Calculated properties

GGA-PBEsol run on ordered HgS₀.₅Se₀.₅ [P3m1], Br_Se, 1 of 9 replaced finished: substitution energy E_sub = -0.25 eV
GGA-PBEsol run on MgY₂ [R32], Sc_Y (next to 4 Mg and 8 Y), 1 of 16 replaced finished: substitution energy E_sub = 0.06 eV
GGA-PBEsol run on GaAl₂PAs₂ [Cm], Se_P, 1 of 6 replaced (remark: doubtful) finished: substitution energy E_sub = 0.55 eV
PET-MAD-S 1.6 (machine-learned potential) run on In₂AlAs₃ [I4̄m2], Ga_Al, 1 of 5 replaced finished: substitution energy E_sub = 0.39 eV